| Compound | Symmetry | Case | Method | Remark | Result |
|---|---|---|---|---|---|
| Al3Ti | I4/mmm | free-standing 0.61 nm diameter [110] nanowire, D022 structure, 10 atoms per repeat, as Al7Ti3 | RPBE on rescaled r2SCAN geometries | not checked against measurements | energy per atom relative to the bulk crystal at 0 K (excess atoms referenced to Ti metal) 1.156 eV per atom; E<sub>excess</sub>/A<sub>nominal</sub> at 0 K (surplus atoms vs. metallic Ti) 1.75 J m⁻² |
| MoOCl<sub>4</sub>* → MoCl<sub>4</sub>* + O* on the Si-terminated Mo<sub>5</sub>Si<sub>3</sub>(110) surface | - | - | optB88-vdW//rev-vdW-DF2 | this method puts whole depositions too far uphill; a bond is so stretched that an adsorbate may be little more than its pieces | ΔE<sub>rxn</sub> (species adsorbed separately) -1.02 eV |
| 3C-carborundum | #216 | point defect Li<sub>C</sub>, charge +3, Li relaxed off the site, like an interstitial beside a vacancy | HSE06 (partly with r2SCAN force constants) + T-matrix | not checked against measurements; the defect's scattering is probably a little low; a weak resonance can come from the cell's size; from a small supercell, whose images affect the defect strongly | frequency of resonant phonon scattering 5.3 THz |
| the gas-phase reaction Si2Cl6 → SiCl2SiCl3 + Cl | - | - | optB88-vdW//PBE0-D3(BJ) | not checked against measurements | enthalpy of reaction at 298 K 425.2 kJ mol⁻¹ |
| monoclinic HfO2 | P21/c | Si on Hf's site, charge -1, spin 1/2, about C1 symmetry, nucleus: Hf with 7 O at 2.03 to 2.24 Å, 3.46 Å from the atom with the most spin | r2SCAN on HSE06 geometries | - | net unpaired spin inside the atomic Voronoi polyhedron 0.010 electrons |
| As<sub>4</sub>CaRh<sub>6</sub> | #187 | r2SCAN structure | r2SCAN + Boltzmann transport with a constant mean free path | this method missed its lab check; the bands' parts of the mean Hall coefficient nearly cancel, so unequal scattering could change even its sign | low-field ordinary Hall constant at 295 K for a field applied along the a direction (positive if hole-like) -1.16 ×10⁻¹⁰ m³/C; low-field ordinary Hall coeff. (295 K, B ∥ c, n-type negative) 2.11 ×10⁻¹⁰ m³/C; direction-averaged ordinary low-field Hall coefficient R<sub>H</sub> at 295 K (negative for electrons) -0.068 ×10⁻¹⁰ m³/C |
| nitrogen ingress at the (111) face of platinum | - | 2.1 N atoms/nm², from its most stable site on the surface to that up to 2.15 Å deep | r2SCAN+rVV10 on rescaled rev-vdW-DF2 geometries | - | overall electronic energy barrier (w/o ZPVE) 0.87 eV |
| CH3C(C)CH3 adsorbed on Ru(10-11) | - | - | optB88-vdW//rev-vdW-DF2 | the same calculation in rev-vdW-DF2 missed its lab check | E<sub>f</sub> (vs. CH<sub>4</sub>(g), H<sub>2</sub>(g)) 2.14 eV |
| gaseous SiI3⁻ | - | singlet, anion of: triiodosilyl radical | ωB97X-D3(BJ) | - | Si–I distance (center to ligand) 2.563 Å; I-Si-I bond angle 98 ° |
| β-trisilicon tetranitride | - | point defect P<sub>N</sub>, 6h N site, charge +1, 1 unpaired electron | DFT-r2SCAN | - | P–Si interatomic distance (2 closest Si neighbours) 2.10 Å; spring constant along the P–Si axis for each of the 2 nearest Si atoms 17.4 eV/Å²; interatomic distance r(P–Si) to the 3rd closest Si atom 2.15 Å; P–Si stretching force constant for the 3rd nearest Si atom 12.7 eV/Å² |
| SrPd5 | P6/mmm | (0001) top surface, current along [11-20], single crystal with fully diffuse surfaces | r2SCAN + a Boltzmann size-effect model | not checked against measurements; its bulk resistivity comes from a calculation that missed its lab check | ρ<sub>film</sub> (5 nm, 295 K) 28.0 μΩ-cm; ρ<sub>film</sub> (10 nm, 295 K) 25.2 μΩ-cm; ρ<sub>film</sub> (20 nm, 295 K) 23.6 μΩ-cm |
| Mo(110) (clean) | - | band of the rock of NH2 bonded to two Mo (one mode per cell) at the reacting site after the step NH3 → NH2* + H* (NH3 dissociates at a bond to H), 1.1 nm² cell | DFT-PBEsol | such values missed their lab check in r2SCAN+rVV10; the product may have lower forms | ν̃_harm 596 1/cm |
| 2H-tungsten(IV) selenide | - | point defect Co<sub>i</sub> | r2SCAN+rVV10 with HSE06 band edges | a lower state may be missing | highest stable charge state 1 e; lowest stable charge state -1 e |
| one Ir atom on free-standing monolayer 1T-ZrS2 with one S vacancy in the upper face | - | where it lands from above | r2SCAN+rVV10 | - | Bader charge of Ir -0.82 e; Hirshfeld magnetic moment of Ir 0.58 μB; N↑ − N↓ 1 μB; shortest Ir-S distance 2.52 Å; shortest Ir-Zr distance 2.52 Å |
| gaseous InH(OiPr) | - | name: hydrido(isopropoxo)indium | ωB97M-V without VV10//ωB97X-D3(BJ) | - | total dipole moment 1.64 D |
| SiO<sub>2</sub> (amorphous, ordinary density, from bond switching) | - | reaction Si-O + HF → Si-F + H-O of one molecule with one Si-O bond, lowest found in a search over such bonds | r2SCAN on r2SCAN+rVV10 geometries | barely checked against measurements; the glass is a bond-switching model; probably about 0.2 eV too low, to judge by coupled cluster on molecules; the attacked bond doesn't fully break | transition state energy E<sub>TS</sub> (referenced to the free gas and pristine glass) 0.26 eV |